DFT results

## rhombohedral La₂Rh₃Ge (R3̄m)
vdW-DF-cx results
remark: doubtful: it includes the strain energy of another functional's geometry
formation enthalpy: -0.8 eV atom⁻¹

## Rb2AgIrCl6 (I4/m)
r²SCAN results
formation enthalpy: -1.3 eV atom⁻¹